Computed values

| crystal | space group | system | method | remark | result |
|---|---|---|---|---|---|
| Zr3GeO8 | I-42m | neutral interstitial oxygen, 24-atom cell, from the pure elements | MACE-MPA-0 (machine-learned potential) | - | defect formation enthalpy ΔHf 2.07 eV |
| Zn8S3Se4Te | Pm | bromine dopant on a sulfur site (site 1 of 3), 1 in 6 | DFT (r2SCAN) | - | unit-cell parameter a 6.941 Å; unit-cell parameter b 4.023 Å; unit-cell edge length c 13.13 Å; avg. dopant–NN distance (4 neighbors) 2.692 Å; ΔV/V (per-atom volumes) 3.090 % |
| SnSi3O8 | P3 | - | rigid-ion Morse (force field) | - | mean atomic volume 18.5 A^3/atom |
| Li4ZnN2 | C2/m | - | hybrid DFT (HSE06) | - | median optical transition energy 6.071 eV |
| Ag6Cu | Immm | - | PET-OMat-S (machine-learned potential) | - | B0 91 GPa |
| BiSb2GaSe6 | - | neutral antimony vacancy (5-fold site) in a sheet, 20-atom cell | DFT (r2SCAN) | doubtful | IP 5.95 eV |
| Ba4Sc3O10 | I4/mmm | neutral scandium vacancy (site 2 of 2), 34-atom cell | hybrid DFT (HSE06) | - | near-Fermi-level density of states (DOS, window half-width ≈ 0.4 eV) 0.745 states/eV per atom |
| Zr3Co3ZnHg2 | Amm2 | - | MACE-MPA-0 (machine-learned potential) | - | polycrystalline shear modulus in the Voigt-Reuss-Hill approximation 43.21 GPa; VRH Young's modulus 116.5 GPa; highest Gamma-point phonon wavenumber of the calculated cell 227.5 cm^-1; ZrCoZn–ZrCoHg mixing energy (P-62m endmembers as reference) -16.54 meV atom⁻¹; Voigt-Reuss-Hill Poisson ratio ν_VRH 0.348; isotropic aggregate VP 4.318 km s⁻¹ |
| CaYIr4 | F-43m | lutetium dopant on an yttrium site, 1 in 4 | HISS | - | near-Fermi-level density of states (DOS, window half-width ≈ 0.4 eV) 0.549 states/eV per atom |
| (010) TiNb2Mo6 surface | P-1 | 13.3 Å film | DFT (PBEsol) | - | WF 4.55 eV |
| (001) Cr3Rh4 surface | C2/m | 11.6 Å film | HSE12 | - | WF 4.08 eV |
| Sr5Pd2Sn | Fmmm | neutral strontium vacancy (3-fold site), 32-atom cell | hybrid DFT (HSE06) | - | near-Fermi-level density of states (DOS, window half-width ≈ 0.4 eV) 0.440 states/eV per atom |
| (11-20) Ir3Pt surface | R-3m | 6.8 Å film | HSE03 | doubtful: it includes the strain energy of another functional's geometry | specific surface energy 2.82 J/m2 |
| (100) Ag2GaBO4 surface | I-4 | 4.8 Å film | MACE-MPA-0 (machine-learned potential) | - | specific surface energy 0.39 J/m2 |
| (101) Nb2Si surface | I4/mcm | 9.8 Å film | HSE12s | doubtful: it includes the strain energy of another functional's geometry | specific surface energy 2.64 J/m2 |
| In3Ga2P3Sb2 | Cm | (010) surface, 4.2 Å film | HISS | - | calculated band-gap energy 2.39 eV |
| Ca2Ta2O7 | Fd-3m | - | TASK | - | calculated maximum bandgap in the neighbourhood of the Fermi energy 3.078 eV; calculated HOMO-LUMO energy gap ΔEHL 3.078 eV |
| (101) CeSbTe surface | P4/nmm | 7.8 Å film | DFT (r2SCAN) | - | near-Fermi-level density of states (DOS, window half-width ≈ 0.2 eV) 0.752 states/eV per atom; spin polarization near the Fermi level 92.07 %; largest atomic spin magnetic moment 0.995 μB |
| (100) MgPd8 surface | I4/mmm | 16.5 Å film | vdW-DF3-opt1 | - | near-Fermi-level density of states (DOS, window half-width ≈ 0.2 eV) 1.359 states/eV per atom |
| PtAg2Cu4 | R3m | (11-20) surface, 5.4 Å film | HISS | - | WF 4.37 eV |
| (0001) NiAu4Sn10 surface | R-3m | 19.9 Å film | DFT (PBEsol) | - | WF 4.09 eV |
| Ca3MnNiO6 | R-3c | neutral manganese-on-nickel antisite, 44-atom cell | hybrid DFT (HSE06) | not the ground state | calculated maximum bandgap in the neighbourhood of the Fermi energy 3.010 eV; calculated HOMO-LUMO energy gap ΔEHL 3.010 eV; total magnetization of the cell 23 μB; largest atomic spin magnetic moment 4.361 μB |
| (100) Cu8Sb surface | I4/mmm | 7.8 Å film | PET-MAD-S 1.6 (machine-learned potential) | - | specific surface energy 1.47 J/m2 |
| CsK2InCl6 | R3 | - | HSEsol | - | calculated maximum bandgap in the neighbourhood of the Fermi energy 5.121 eV; calculated HOMO-LUMO energy gap ΔEHL 5.121 eV |
| NaLiMgTe2 | Cm | - | hybrid DFT (HSE06) | - | density 3.647 g/cm^3; avg. NN distance rNN 2.851 Å; average distance between Mg and its 4 nearest neighbours 2.812 Å |
| SbSeCl | P63mc | arsenic dopant on a selenium site, 1 in 18 | rVV10 | doubtful: the moment doesn't fit the electron count, so bands are partly filled on this k-mesh | total magnetization of the cell 0.742 μB; largest atomic spin magnetic moment 0.130 μB |
| YTlGeBr6 | - | (11-20)-oriented film, about 14 Å thick (on the ordered crystal's own axes), with I for the outermost Br | DFT (r2SCAN) | - | conduction band minimum below the vacuum level 3.17 eV |
| Ca2MgAg3Al4 | P-4m2 | neutral silver vacancy (5-fold site), 30-atom cell | DFT (PBEsol) | - | near-Fermi-level density of states (DOS, window half-width ≈ 0.4 eV) 0.524 states/eV per atom |
| (100) HfZrTi2As2 surface | I4mm | 3.7 Å film | DFT (r2SCAN) | - | WF 3.78 eV |
| BaMg3La2 | P4/mmm | (101) surface, 11.4 Å film | BEEF-vdW | - | near-Fermi-level density of states (DOS, window half-width ≈ 0.2 eV) 1.317 states/eV per atom |
| (100) YFe4As2 surface | P42/mnm | 3.6 Å film | DFT (PBEsol) | - | avg. NN distance rNN 2.337 Å; film thickness (nucleus to nucleus) 2.965 Å; shortest nearest-neighbor distance 2.193 Å |
| CoNi3Cu2Al6 | Amm2 | Si substituting for Al (next to 6 Al, 2 Cu and 6 Ni), 1 in 12 | r2SCAN+rVV10+SOC | - | near-Fermi-level density of states (DOS, window half-width ≈ 0.4 eV) 0.360 states/eV per atom |